First-principles data

With r2SCAN, we obtain for HfFeCoSi2 (I-4m2) a Drude plasma frequency of 4.16 eV, a root-mean-square Fermi velocity of 4.29 ×10⁵ m/s, a resistivity–mean free path product (ρλ) of 13.7 ×10⁻¹⁶ Ω m², a smallest intraband plasma frequency of 3.63 eV, a maximum Drude plasma frequency of 5.05 eV and an electrical resistivity times electron mean free path (ρ·λ) for transport along the best axis of 10.3 ×10⁻¹⁶ Ω m². Calculations on CsYbGaTe3 (Cmcm) with r2SCAN+rVV10 yield a Drude plasma frequency of 1.39 eV, a root-mean-square Fermi velocity of 1.80 ×10⁵ m/s, a resistivity–mean free path product (ρλ) of 85.7 ×10⁻¹⁶ Ω m², a smallest intraband plasma frequency of 0.33 eV, a maximum Drude plasma frequency of 2.20 eV and an electrical resistivity times electron mean free path (ρ·λ) for transport along the best axis of 36.6 ×10⁻¹⁶ Ω m². Calculations on Fe3Se4 (P-1) with r2SCAN yield a Drude plasma frequency of 1.36 eV, a root-mean-square Fermi velocity of 2.26 ×10⁵ m/s, a resistivity–mean free path product (ρλ) of 68.1 ×10⁻¹⁶ Ω m², a smallest intraband plasma frequency of 0.86 eV, a maximum Drude plasma frequency of 1.87 eV and an electrical resistivity times electron mean free path (ρ·λ) for transport along the best axis of 45.1 ×10⁻¹⁶ Ω m². Calculations on ordered MgIn1.5Ga0.5 (Pmm2) with r2SCAN yield a Drude plasma frequency of 8.19 eV, a root-mean-square Fermi velocity of 12.0 ×10⁵ m/s, a resistivity–mean free path product (ρλ) of 9.25 ×10⁻¹⁶ Ω m², a smallest intraband plasma frequency of 7.46 eV, a maximum Drude plasma frequency of 8.73 eV and an electrical resistivity times electron mean free path (ρ·λ) for transport along the best axis of 8.24 ×10⁻¹⁶ Ω m². With r2SCAN, we obtain for Hf4MoPd3 (P4/mmm) a Drude plasma frequency of 4.72 eV, a root-mean-square Fermi velocity of 4.22 ×10⁵ m/s, a resistivity–mean free path product (ρλ) of 10.0 ×10⁻¹⁶ Ω m², a smallest intraband plasma frequency of 4.36 eV, a maximum Drude plasma frequency of 4.90 eV and an electrical resistivity times electron mean free path (ρ·λ) for transport along the best axis of 9.33 ×10⁻¹⁶ Ω m². Calculations on SrIr3P2 (C2/m) with r2SCAN yield a Drude plasma frequency of 2.39 eV, a root-mean-square Fermi velocity of 3.12 ×10⁵ m/s, a resistivity–mean free path product (ρλ) of 29.6 ×10⁻¹⁶ Ω m², a smallest intraband plasma frequency of 1.48 eV, a maximum Drude plasma frequency of 2.89 eV and an electrical resistivity times electron mean free path (ρ·λ) for transport along the best axis of 19.8 ×10⁻¹⁶ Ω m². With r2SCAN, we obtain for Ru2ZrSi (Cmcm) a Drude plasma frequency of 3.02 eV, a root-mean-square Fermi velocity of 3.10 ×10⁵ m/s, a resistivity–mean free path product (ρλ) of 17.9 ×10⁻¹⁶ Ω m², a smallest intraband plasma frequency of 2.91 eV, a maximum Drude plasma frequency of 3.08 eV and an electrical resistivity times electron mean free path (ρ·λ) for transport along the best axis of 17.4 ×10⁻¹⁶ Ω m². Calculations on SrMgAu4Zn2 (R-3m) with r2SCAN yield a Drude plasma frequency of 5.92 eV, a root-mean-square Fermi velocity of 9.08 ×10⁵ m/s, a resistivity–mean free path product (ρλ) of 13.6 ×10⁻¹⁶ Ω m², a smallest intraband plasma frequency of 3.62 eV, a maximum Drude plasma frequency of 6.78 eV and an electrical resistivity times electron mean free path (ρ·λ) for transport along the best axis of 10.6 ×10⁻¹⁶ Ω m². With r2SCAN, we obtain for Y2Cu3Ga (Fmmm) a Drude plasma frequency of 4.10 eV, a root-mean-square Fermi velocity of 4.34 ×10⁵ m/s, a resistivity–mean free path product (ρλ) of 14.0 ×10⁻¹⁶ Ω m², a smallest intraband plasma frequency of 3.67 eV, a maximum Drude plasma frequency of 4.49 eV and an electrical resistivity times electron mean free path (ρ·λ) for transport along the best axis of 12.8 ×10⁻¹⁶ Ω m². Calculations on EuMnH5 (Pnma) with r2SCAN yield a Drude plasma frequency of 0.65 eV, a root-mean-square Fermi velocity of 1.40 ×10⁵ m/s, a resistivity–mean free path product (ρλ) of 247 ×10⁻¹⁶ Ω m², a smallest intraband plasma frequency of 0.56 eV, a maximum Drude plasma frequency of 0.76 eV and an electrical resistivity times electron mean free path (ρ·λ) for transport along the best axis of 204 ×10⁻¹⁶ Ω m². With r2SCAN, we obtain for SrSc2In9 (P4/mmm) a Drude plasma frequency of 5.20 eV, a root-mean-square Fermi velocity of 7.11 ×10⁵ m/s, a resistivity–mean free path product (ρλ) of 14.1 ×10⁻¹⁶ Ω m², a smallest intraband plasma frequency of 5.17 eV, a maximum Drude plasma frequency of 5.27 eV and an electrical resistivity times electron mean free path (ρ·λ) for transport along the best axis of 13.8 ×10⁻¹⁶ Ω m². With r2SCAN, we obtain for TbWC2 (Pnma) a Drude plasma frequency of 3.19 eV, a root-mean-square Fermi velocity of 4.31 ×10⁵ m/s, a resistivity–mean free path product (ρλ) of 22.4 ×10⁻¹⁶ Ω m², a smallest intraband plasma frequency of 2.48 eV, a maximum Drude plasma frequency of 3.70 eV and an electrical resistivity times electron mean free path (ρ·λ) for transport along the best axis of 17.8 ×10⁻¹⁶ Ω m². With r2SCAN, we obtain for HfRu2Al10 (Cmcm) a Drude plasma frequency of 1.93 eV, a root-mean-square Fermi velocity of 3.41 ×10⁵ m/s, a resistivity–mean free path product (ρλ) of 48.2 ×10⁻¹⁶ Ω m², a smallest intraband plasma frequency of 1.83 eV, a maximum Drude plasma frequency of 2.12 eV and an electrical resistivity times electron mean free path (ρ·λ) for transport along the best axis of 43.3 ×10⁻¹⁶ Ω m². Calculations on Nb4AuC2Sb (P-6m2) with r2SCAN yield a Drude plasma frequency of 2.95 eV, a root-mean-square Fermi velocity of 3.73 ×10⁵ m/s, a resistivity–mean free path product (ρλ) of 24.5 ×10⁻¹⁶ Ω m², a smallest intraband plasma frequency of 2.09 eV, a maximum Drude plasma frequency of 3.30 eV and an electrical resistivity times electron mean free path (ρ·λ) for transport along the best axis of 20.0 ×10⁻¹⁶ Ω m². With r2SCAN, we obtain for Ti2CrIr (P4/mmm) a Drude plasma frequency of 3.95 eV, a root-mean-square Fermi velocity of 4.30 ×10⁵ m/s, a resistivity–mean free path product (ρλ) of 14.6 ×10⁻¹⁶ Ω m², a smallest intraband plasma frequency of 3.39 eV, a maximum Drude plasma frequency of 4.21 eV and an electrical resistivity times electron mean free path (ρ·λ) for transport along the best axis of 13.1 ×10⁻¹⁶ Ω m². With r2SCAN, we obtain for V3AuN (Cmmm) a Drude plasma frequency of 2.15 eV, a root-mean-square Fermi velocity of 1.74 ×10⁵ m/s, a resistivity–mean free path product (ρλ) of 19.5 ×10⁻¹⁶ Ω m², a smallest intraband plasma frequency of 1.57 eV, a maximum Drude plasma frequency of 2.67 eV and an electrical resistivity times electron mean free path (ρ·λ) for transport along the best axis of 13.1 ×10⁻¹⁶ Ω m². Calculations on La2Pt4BiSb3 (P-4m2) with r2SCAN yield a Drude plasma frequency of 3.61 eV, a root-mean-square Fermi velocity of 5.92 ×10⁵ m/s, a resistivity–mean free path product (ρλ) of 24.3 ×10⁻¹⁶ Ω m², a smallest intraband plasma frequency of 2.42 eV, a maximum Drude plasma frequency of 4.07 eV and an electrical resistivity times electron mean free path (ρ·λ) for transport along the best axis of 19.4 ×10⁻¹⁶ Ω m². With r2SCAN, we obtain for V6AlGe (Pm-3) a Drude plasma frequency of 3.34 eV, a root-mean-square Fermi velocity of 2.34 ×10⁵ m/s, a resistivity–mean free path product (ρλ) of 11.1 ×10⁻¹⁶ Ω m² and a degree of spin polarization of the current of -39 %. Calculations on Rh7Pt5 (C2/m) with r2SCAN yield a Drude plasma frequency of 7.07 eV, a root-mean-square Fermi velocity of 4.18 ×10⁵ m/s, a resistivity–mean free path product (ρλ) of 4.51 ×10⁻¹⁶ Ω m², a smallest intraband plasma frequency of 6.87 eV, a maximum Drude plasma frequency of 7.31 eV and an electrical resistivity times electron mean free path (ρ·λ) for transport along the best axis of 4.24 ×10⁻¹⁶ Ω m². Calculations on Sc5ZrAu4 (P4/mmm) with r2SCAN yield a Drude plasma frequency of 4.04 eV, a root-mean-square Fermi velocity of 4.12 ×10⁵ m/s, a resistivity–mean free path product (ρλ) of 13.5 ×10⁻¹⁶ Ω m², a smallest intraband plasma frequency of 2.40 eV, a maximum Drude plasma frequency of 4.65 eV and an electrical resistivity times electron mean free path (ρ·λ) for transport along the best axis of 10.6 ×10⁻¹⁶ Ω m². With r2SCAN, we obtain for TaNi2Pd (I4/mmm) a Drude plasma frequency of 4.49 eV, a root-mean-square Fermi velocity of 5.36 ×10⁵ m/s, a resistivity–mean free path product (ρλ) of 13.9 ×10⁻¹⁶ Ω m², a smallest intraband plasma frequency of 4.14 eV, a maximum Drude plasma frequency of 4.66 eV and an electrical resistivity times electron mean free path (ρ·λ) for transport along the best axis of 13.1 ×10⁻¹⁶ Ω m². With r2SCAN+rVV10, we obtain for Pt2GeBi3 (Pm) a Drude plasma frequency of 4.48 eV, a root-mean-square Fermi velocity of 8.17 ×10⁵ m/s, a resistivity–mean free path product (ρλ) of 20.6 ×10⁻¹⁶ Ω m², a smallest intraband plasma frequency of 3.53 eV, a maximum Drude plasma frequency of 5.03 eV and an electrical resistivity times electron mean free path (ρ·λ) for transport along the best axis of 15.9 ×10⁻¹⁶ Ω m². Calculations on Ba2RuCuN (P4/mmm) with r2SCAN+rVV10 yield a Drude plasma frequency of 4.08 eV, a root-mean-square Fermi velocity of 6.11 ×10⁵ m/s, a resistivity–mean free path product (ρλ) of 19.1 ×10⁻¹⁶ Ω m², a smallest intraband plasma frequency of 2.46 eV, a maximum Drude plasma frequency of 6.14 eV and an electrical resistivity times electron mean free path (ρ·λ) for transport along the best axis of 9.16 ×10⁻¹⁶ Ω m². With r2SCAN, we obtain for C14 FeBe2 a Drude plasma frequency of 4.30 eV, a root-mean-square Fermi velocity of 4.76 ×10⁵ m/s, a resistivity–mean free path product (ρλ) of 13.7 ×10⁻¹⁶ Ω m², a smallest intraband plasma frequency of 4.04 eV, a maximum Drude plasma frequency of 4.42 eV and an electrical resistivity times electron mean free path (ρ·λ) for transport along the best axis of 13.6 ×10⁻¹⁶ Ω m².